First-principles data

compound; space group; functional; energy of mixing from RhF3 and AlF3 in the R-3c structure [meV/atom]
AlRhF6; R-3; RPA@r2SCAN; 27.91